First-principles data

one Zn atom on free-standing pristine monolayer 1T-HfSe2; HSE06+rVV10 on r2SCAN+rVV10 geometries (remark: not checked against measurements; may not be converged); trans-sheet penetration energy barrier measured from the as-landed position: 2.82 eV
gas-phase reaction NHNH → NHN + H; a collision-limit estimate on CCSD(T)//PBE0-D3(BJ) with Lindemann falloff (remark: not checked against measurements); upper bound on the rate constant as log10(k/s⁻¹), 300 °C, 100 Pa N2: -13.7
one N atom replacing one O atom in amorphous In-Ga oxide (In:Ga atomic ratio 1:5), O site with bonds to Ga (1.87, 1.94 Å) and In (2.16 Å) before defect formation, εF at the CBM, μ = ½E(N2) and ½E(O2); DD-PBE0 (remark: a learned potential made the glass; not checked against measurements, and a related check on crystals missed; one site in one model); charged-state formation energy (q = -1): 2.41 eV
ZnInGaO4 (space group R3m, no. 160), substitutional Sb on the In site (Sb_In), ordered cell, defect charge +2; HSE; Sb self-force constant along the softest principal axis: 27.0 eV/Å²; middle eigenvalue of the on-site force-constant matrix of Sb: 38.1 eV/Å²; on-site spring constant k_max of antimony in the direction of greatest stiffness: 38.8 eV/Å²